Simulation summary

According to r²SCAN+rVV10, the band of the bend of OH bonded to Si (2 modes per cell) at the reacting site after the step O-MoCl4* + SiH4 → O-MoHCl3* + SiH3Cl (earlier: MoCl5 binds at O-H and loses Cl as HCl) on OH-terminated α-cristobalite SiO2(101) with 4.9 single Si-OH groups per nm² (1.6 nm² cell) (remark: such values missed their lab check in r2SCAN+rVV10; noisy force constants; the product may have lower forms) has a lowest harmonic frequency in the band of 854 1/cm and a harmonic frequency ω of the band's highest-frequency mode of 875 1/cm.